Computed values

crystal & symmetry & case & theory & remark & result \\
\hline
amorphous indium gallium zinc oxide with an atomic ratio of In:Ga:Zn = 2:3:1 & - & O atom (bonded to 1 In, 1 Ga and 1 Zn; 2.93 Å from the defect) at interstitial H (charge +1; as a hydroxyl; nearest metals Ga at 2.4 Å, In at 2.6 Å, In at 2.9 Å, Zn at 3.0 Å and Ga at 3.1 Å) & HSE06 on r²SCAN geometries & such values missed their lab check; a learned potential made the glass; includes a lasting rearrangement of the glass & oxygen-17 quadrupolar coupling C_Q 5.71 MHz \\
C & Fd-3m & interstitial N & r²SCAN & - & QTAIM charge of the N atom with the defect in the +1 charge state -1.58 e; QTAIM charge of the N atom with the defect in the 0 charge state -1.57 e; QTAIM charge of the N atom with the defect in the -1 charge state -1.51 e \\
F on O's site in amorphous In-Ga-Zn oxide (In:Ga:Zn = 4:1:1) & - & at an O site originally bonded to Zn at 1.96 Å, In at 2.09 Å, In at 2.14 Å, In at 2.20 Å & HISS & a learned potential made the glass; not checked against measurements; one site in one model & O-vacancy filling reaction energy vs. ½F$_{2}$ (q$_{empty}$ = 0, q$_{filled}$ = +1, E$_{F}$ at CBM, favorable below zero) -5.05 eV; O-vacancy filling reaction energy vs. ½F$_{2}$ (q$_{empty}$ = +2, q$_{filled}$ = +1, E$_{F}$ at CBM, favorable below zero) -4.69 eV \\
reaction MoO2(acac)2(g) + CH3CH(CH3)OH(g) → Mo(s) + CH3C(CH3)O(g) + 4 CH3CHO(g) + 2 CO(g) & - & acac: acetylacetonate & r²SCAN+rVV10//rev-vdW-DF2 & this method missed its lab check, putting depositions too far uphill & electronic energy change of the reaction, ΔE 6.71 eV; thermodynamic driving force as ΔG of reaction at 200 °C, each gas at 1 bar 2.10 eV; thermodynamic driving force as ΔG of reaction at 300 °C, each gas at 1 bar 1.24 eV; thermodynamic driving force as ΔG of reaction at 400 °C, each gas at 1 bar 0.39 eV \\
CH$_{3}$CHO/Ir(111) & - & - & rev-vdW-DF2 & this method missed its lab check & E$_{ad}$ (negative = bound) -0.92 eV; E$_{f}$ [CH$_{4}$(g)/H$_{2}$O(g)/H$_{2}$(g) reference] 1.63 eV \\
the gas-phase oxygen transfer VOCl3 + CO → VCl3 + CO2 & - & - & ωB97M-V//ωB97X-D3(BJ) & this method missed its lab check on activation energies; spin-contaminated; part of the path wasn't followed, so the barrier may be higher & Δ‡H at 298 K referenced to the separated reactants (singlet reaction path) 150.8 kJ/mol \\
gas-phase dissociation SnH2(OMe)2⁺ → SnH2(OMe)⁺ + OCH3 & - & - & ωB97M-V//ωB97X-D3(BJ) & not checked against measurements & reaction energy for dissociation at 0 K 1.47 eV \\
α-AlF3 & R-3c & interstitial Ta, with the pure elements as reservoirs & HSE & a lower state may be missing; a hybrid suits this metal reservoir poorly; not checked against measurements & formation energy (charge 0, Fermi level at VBM) 9.87 eV; formation energy (charge -1, Fermi level at VBM) 19.00 eV; formation energy (charge -2, Fermi level at VBM) 28.25 eV \\
beta-Si3N4 & P63/m & In on Si's site & r²SCAN with HSE06 band edges & the carriers may be the host's own; a charge may not be stable; a further charge may be stable; this method missed its lab check & lowest stable charge state -3 e \\
a-SiO$_{2}$ with a surface OH coverage of 4.1 per nm² & - & MoOF4 adsorbed on a full inhibitor layer of acetic acid (bound by AcOH + OH* → C2H3O2* + H2O; 3.4 per nm²), 1.45 nm² periodic slab model & r²SCAN+rVV10 & not checked against measurements; one patch of a glass that a learned potential made; the slab has a lower form & adsorption energy for molecular (undissociated) adsorption, negative if favorable -1.13 eV \\
Ga1 In1 O4 Zn1 & P2/m & Os-on-Ga substitution (OsGa), Ga and Zn ordered in rows, charge +2, spin 1/2, about Cs symmetry, nucleus: O with 1 Os at 1.98 Å and 3 In at 2.25 to 2.28 Å, 1.98 Å from the atom with the most spin & DD-PBE0 on HSE06 geometries & - & isotropic part of the ¹⁷O hyperfine tensor -3.02 MHz; ¹⁷O anisotropic HFCC A$_{aniso}$ (A∥ = A$_{iso}$ + 2A_aniso) -9.67 MHz; ¹⁷O quadrupole coupling constant -3.74 MHz; atomic spin population (Voronoi partitioning) 0.058 electrons \\
the reaction Al(N(CH3)2)2(Me-amd)* → Al(N(CH3)2)(Me-amd)* + N(CH3)2* on Al/Ir-terminated IrAl(110) & - & Me-amd: N,N'-dimethylacetamidinate & rev-vdW-DF2 & this method missed its lab check & activation barrier relative to the adsorbed reactant 0.96 eV; transition-state level on the energy profile, with the gas-phase reactant as zero -1.88 eV \\
missing O atom with N added, near the boundary of amorphous Al$_{2}$O$_{3}$ on amorphous InGa$_{3}$Zn$_{2}$O$_{8}$ & - & depth in a-InGa$_{3}$Zn$_{2}$O$_{8}$ = 0.8 Å, relative to interface 2 & HSE & one site in one model; a lower electronic state wasn't relaxed; includes a wider rearrangement of the stack; this method missed its lab check & thermodynamic transition level ε(+4/+3) relative to the valence band maximum of amorphous InGa$_{3}$Zn$_{2}$O$_{8}$ 1.21 eV; thermodynamic transition level ε(+3/+1) relative to the valence band maximum of amorphous InGa$_{3}$Zn$_{2}$O$_{8}$ 1.46 eV \\
H-covered Si(110) with one adatom bound to each topmost Si & - & etch step (*Si)(*SiH)2SiH + HF(g) + NH3(g) → (*Si)(*SiH)2SiF + H2(g) + NH3(g) (HF replacing H, with NH3 as the proton's relay), lateral cell size: 1.25 nm² & transition-state theory on HSE06-D3(BJ)//r²SCAN+rVV10 with a CCSD(T) cluster correction & r2SCAN+rVV10 missed its lab check on barriers & log10 of the rate constant in s⁻¹ for reaction from the adsorbed state at 25 °C -7.7; log10 of the rate constant in s⁻¹ for reaction from the adsorbed state at 250 °C 0.2; log10 of the rate constant in s⁻¹ for reaction from the adsorbed state at 600 °C 4.4 \\
t-phase (P42/nmc) HfO$_{2}$ with Gd and Sc dopants on 6.25% and 6.25% of the cation sites and compensating vacancies on 3.12% of the O sublattice & - & zero stress, one Hf$_{28}$Gd$_{2}$Sc$_{2}$O$_{62}$ special quasirandom structure (SQS) & r²SCAN+rVV10 & not checked against measurements; the tetragonal cell is distorted, and is tetragonal only on average & B$_{H}$ 219 GPa; Hill-averaged shear modulus 87 GPa \\
gaseous W(SiH3)Cl4 & - & - & ωB97X-D3(BJ) & - & dipole moment 1.58 D \\